Calculated properties

When the Sr2ScSbO6 (010) surface (space group P21/c, No. 14) (11.4 Å slab) is calculated with HSE12s, the ionization energy is 7.19 eV. When the Ga3AlP3As (100) surface (space group Pmm2, No. 25) (9.7 Å slab) is calculated with DFT-LDA, the ionization energy is 5.47 eV. When the CdHgOSe (100) surface (space group Pca21, No. 29) (6.7 Å slab) is calculated with r²SCAN+rVV10, the ionization energy is 5.67 eV. We ran GGA-PBEsol on the Ba2SrSb2 (10-11) surface (space group P-3m1, No. 164) (12.3 Å slab) and found that its ionization energy is 2.75 eV. We ran optB88-vdW on a neutral vacant zirconium site (Va_Zr) in a sheet of ZrF4 (calculated in a cell of 40 atoms) and found that its ionization energy is 9.48 eV. When the LiCl (001) surface (space group P42/mnm, No. 136) (11.8 Å slab) is calculated with HSE06 hybrid DFT, the ionization energy is 8.37 eV. When the Ag2SnSSe2 (010) surface (space group Cmc21, No. 36) (7.2 Å slab) is calculated with HSE06 hybrid DFT, the ionization energy is 6.06 eV. We ran r²SCAN+D3(BJ) on a (010) thin film of Al2BAs3 (≈11-Å-thick layer with the outermost As substituted by P, indices in the ordered crystal's lattice basis) and found that its ionization energy is 4.90 eV. When a sheet of Mo2S3Se (space group Pmc21) (2 layers) is calculated with r²SCAN+D3(BJ) (remark: doubtful), the ionization energy is 5.91 eV. We ran OFR2 on the CaLaAgSe3 (001) surface (space group P21/m, No. 11) (17.9 Å slab) and found that its ionization energy is 4.94 eV. When a free-standing 2D crystal of Zr3TiS8 is calculated with r2SCAN meta-GGA, the ionization energy is 6.66 eV. We ran r²SCAN+D4 on a free-standing 2D crystal of Ca2SCl2 (space group R-3m, No. 166) (1-layer) and found that its ionization energy is 7.37 eV. When the pyrite-type PbO2 (001) surface (10.8 Å slab) is calculated with r²SCAN+rVV10, the ionization energy is 7.88 eV. When a free-standing 2D crystal of LaHCl2 (space group R3m, No. 160) (3 layers thick) is calculated with HISS+SOC (remark: doubtful), the ionization energy is 8.88 eV. When the (100) surface of Sr5Se4Te (space group I4/m) (14.9 Å film) is calculated with PBEsol+D3(BJ), the ionization energy is 4.20 eV. We ran HSE03 on the MgRuO4 (001) surface (space group P2/c, No. 13) (5.0 Å slab) and found that its ionization energy is 6.72 eV. When the Tl2HgSnTe4 (100) surface (space group I-42m, No. 121) (12.6 Å slab) is calculated with r2SCAN meta-GGA, the ionization energy is 5.43 eV. We ran r2SCAN meta-GGA on the CsSnFBr2 (010) surface (space group P21/m, No. 11) (6.6 Å slab) (remark: doubtful: the cells may differ in a second way, such as a distortion that only some of them made, so their differences needn't come from the stated change) and found that its ionization energy is 5.98 eV. When the (100) surface of KHBr2 (space group I4/mcm) (7.3 Å film) is calculated with GGA-PBEsol, the ionization energy is 7.11 eV. When a (100) thin film of KAuBr3 (≈11-Å-thick layer with the outermost Br substituted by Cl, indices in the ordered crystal's lattice basis) is calculated with HSE06 hybrid DFT, the ionization energy is 5.80 eV. When a (001) thin film of CsHg2GaSe4 (≈9-Å-thick layer with the outermost Hg substituted by Cd, indices in the ordered crystal's lattice basis) is calculated with GGA-PBEsol, the ionization energy is 5.54 eV. When a free-standing 2D crystal of Pt2SSe3 is calculated with r2SCAN meta-GGA (remark: doubtful), the ionization energy is 6.19 eV. When the Bi2Se2Te (010) surface (space group Immm, No. 71) (8.7 Å slab) is calculated with r²SCAN+rVV10, the ionization energy is 5.37 eV. When the Ag2CdSiS4 (100) surface (space group I-42m, No. 121) (13.8 Å slab) is calculated with HSE06 hybrid DFT, the ionization energy is 6.64 eV.